Simulation summary

According to GW (G0W0@r2SCAN), a neutral missing sulfur atom (next to 3 Hg and 1 Mg) in Hg3 Mg1 S6 Zn2 in Cm, No. 8 (36-atom simulation cell) has a computed maximum bandgap in the neighbourhood of the Fermi energy of 2.236 eV and a computed energy gap between occupied and unoccupied states of 2.236 eV. According to hybrid DFT (HSE06), the (100) Cu2 Ga2 Y1 surface in P4/nmm, No. 129 (8.1 Å slab) (remark: doubtful: it includes the strain energy of another functional's geometry) has a surface energy of 1.4 J/m^2. At the DFT (PBEsol) level, the (100) In1 N6 Sc2 Y3 surface in C2/m, No. 12 (15.0 Å slab) shows an ionisation energy of 3.2 eV. According to DFT (r2SCAN), phosphorus at the mercury position in zinc-blende HgTe (1/16 substitution) has an a of 6.579 Å, an average distance from the impurity site to the 4 nearest atoms of 2.750 Å and an atomic volume change ΔΩ/Ω$_{0}$ of 0.181 %. According to LAK, BaRuO3 in P63mc has a DOS within ~0.4 eV of E$_{F}$ of 0.585 states/eV per atom. At the DFT-LDA level, As4 Ga5 N1 in Imm2, No. 44 shows a DOS within ~0.4 eV of E$_{F}$ of 0.033 states/eV per atom. At the DFT (r2SCAN) level, the (001) Cu1 Pt1 Sb1 surface in Cmce, No. 64 (6.4 Å slab) shows a mean nearest-neighbor separation of 2.555 Å, a film thickness (nucleus to nucleus) of 5.793 Å and a shortest interatomic contact of 2.513 Å. At the DFT (PBEsol) level, a (101)-oriented film of Ag2 In1 (~8 Å thick ({610} of the parent cubic lattice), outermost In replaced by Sn) (remark: doubtful) shows a DOS within ~0.2 eV of E$_{F}$ of 0.368 states/eV per atom. According to DFT (r2SCAN), In4AlPAs4 in I-4m2 has an a of 4.224 Å and a unit cell dimension c of 29.93 Å. At the DFT (PBEsol) level, aluminum at the cobalt position in Co1 Ir7 in Fm$\bar{3}$m, No. 225 (1/4 substitution) shows a DOS within ~0.4 eV of E$_{F}$ of 0.975 states/eV per atom, a near-E$_{F}$ spin polarization of 2.44 %, a total spin moment per cell of 8.462 Bohr magnetons and a max. atomic spin moment m$_{s}$ of 1.833 Bohr magnetons. At the DFT (r2SCAN) level, the (110) Al2 Nb1 Ni1 surface in P4/mmm, No. 123 (4.0 Å slab) shows a computed E$_{gap}$ of 0.0 eV. At the MACE-MPA-0 (machine-learned potential) level, nitrogen at the oxygen position (site 1 of 2) in O3 Ti2 in Immm, No. 71 (1/27 substitution) shows a substitutional energy of 2.1 eV. At the DFT (r2SCAN) level, a (101) film of La2PdGa10 (about 13 Å thick (on the ordered crystal's own axes), with Ge for the outermost Ga) shows a WF of 4.2 eV. At the hybrid DFT (HSE06) level, Al substituting for Nb in A15 Nb3Ge in Pm-3n (1 in 24) (remark: doubtful: the average over energy may be far from the value at the Fermi level itself, and can even change the other way) shows a DOS within ~0.4 eV of E$_{F}$ of 0.688 states/eV per atom. According to DFT-LDA, a 2D sheet of ordered WS$_{1.5}$Te$_{0.5}$ in C2/m, No. 12 (2-layer stack) has a direction-averaged hole mass m$_{h}$ (harmonic mean) of 0.597 m₀. According to DFT (PBEsol), iron at the vanadium position in L12 VPd$_{3}$ (1/8 substitution) has a DOS within ~0.4 eV of E$_{F}$ of 1.017 states/eV per atom, a near-E$_{F}$ spin polarization of 49.83 % and a max. atomic spin moment m$_{s}$ of 3.371 Bohr magnetons. At the HSE12+SOC level, Bi1 F1 O3 S1 in P2$_{1}$/m, No. 11 shows a computed direct band gap of 3.724 eV. According to DFT (PBEsol), Ba2Ag2Sn in C2/c has an arithmetic mean of the Voigt and Reuss shear moduli of 17.59 GPa, a polycrystalline Young's modulus (Hill) of 46.01 GPa, a VRH Poisson's ratio of 0.308, a polycrystalline longitudinal elastic wave velocity v$_{l}$ of 3.036 km/s, a transverse sound velocity v$_{t}$ of the polycrystalline aggregate of 1.599 km/s and an elastic Debye temperature θ$_{D}$ of 172.5 K. According to hybrid DFT (HSE06), a neutral missing cesium atom in Cs1 K1 Sn1 Zn1 in Ama2, No. 40 (32-atom simulation cell) has a computed maximum bandgap in the neighbourhood of the Fermi energy of 0.906 eV and a computed energy gap between occupied and unoccupied states of 0.000 eV. According to PBEsol+DMFT, C2 Mn1 Y1 in P6$_{3}$/mmc, No. 194 has a largest long-lived d-shell local moment in the paramagnetic state of 1.709 Bohr magnetons, a maximum instantaneous local moment of a d shell of 2.505 Bohr magnetons and a QP mass enhancement of 4.005. According to PBEsol+D3(BJ), InSeF in C2/m (remark: doubtful: it includes the strain energy of another functional's geometry) has an E$_{f}$ of -1.3 eV/atom. According to DFT (r2SCAN), Au5 Co2 Fe2 Ni3 in Cm, No. 8 has a net magnetization of 1.1 μB per atom. At the hybrid DFT (HSE06) level, Br4 Cs5 H1 in I4/mmm, No. 139 shows a volume per atom of 47 Å3/atom. According to HSEsol, a neutral missing platinum atom in In1 Pt1 Rh2 in P4/mmm, No. 123 (32-atom simulation cell) has a DOS within ~0.4 eV of E$_{F}$ of 0.560 states/eV per atom.